DFT results

DFT-PBE run on ordered Ga0.5Al0.5Sb (C2/m), biaxially strained by +2% in the (001) plane, cell otherwise fixed finished: mean in-plane stress, positive in tension = 2.436 GPa
PET-OMAD-S (machine-learned potential) run on Ba2ScSbS6 (Fm-3m) finished: volume = 24.3 Å³ per atom
DFT (LDA) run on ReZrS4 (P-6m2), at 2 GPa finished: density of states within about 0.2 eV of the Fermi level = 0.599 states/eV per atom
PBE0@PBE run on Zn3CdSSe3 (R3m), -2% [1-100] uniaxial strain finished: theoretical smallest direct gap = 2.756 eV
AM05 run on Hg4CuAs3 (P-6m2) (remark: doubtful: it includes the strain energy of another functional's geometry) finished: energy of formation = 0.21 eV per atom
DFT (LDA) run on WHfO5 (Amm2) finished: lattice constant a = 3.822 Å, lattice constant b = 3.820 Å, lattice constant c = 13.20 Å, density = 7.623 g/cm³, mean distance to the nearest neighbour = 1.900 Å
DFT (r2SCAN) run on AlAuSe2 (P-3m1) (remark: without LO-TO splitting) finished: top optical phonon = 321 cm⁻¹
DFT (r2SCAN) run on Ta2CdLi2O7 (I4/mmm) finished: theoretical band gap = 2.47 eV
DFT-PBEsol run on CuO (P42/mmc), -2.4% biaxial strain in the (001) plane finished: density of states within about 0.2 eV of the Fermi level = 0.559 states/eV per atom, mean Fermi velocity = 3.020 10⁵ m/s, energy relative to the unstrained cell = 8.073 meV/atom, mean in-plane stress, positive in tension = -4.780 GPa
DFT (LDA) run on Zr3GeO8 (I-42m) finished: theoretical band gap = 4.00 eV
DFT (r2SCAN) run on TiC (Fm-3m), at the lattice parameters of TiN finished: bulk modulus = 340 GPa [measured: unstrained TiC (Fm-3m): bulk modulus 254 GPa]
DFT (r2SCAN) run on ordered Hf0.25Ti0.75O2 (Cm), +1.2% isotropic strain within the (001) plane finished: theoretical smallest direct gap = 2.944 eV
DFT-PBE run on Al3ScO6 (P-3m1), at 12 GPa finished: hole mass (harmonic mean over directions) = 0.826 m_e
PBE+D3(BJ) run on ScSb3Se4Te2 (R3m) finished: volume = 27.1 Å³ per atom
DFT-PBEsol run on ordered In0.4Al0.6As (C2), -1.5% isotropic strain within the (001) plane finished: theoretical smallest direct gap = 0.995 eV
DFT (r2SCAN) run on Li3SbO4 (I4/mmm), +0.8% isotropic strain within the (001) plane finished: mean electronic relative permittivity = 3.812, long-wavelength refractive index (mean over directions) = 1.952, birefringence (extraordinary less ordinary index) = -0.039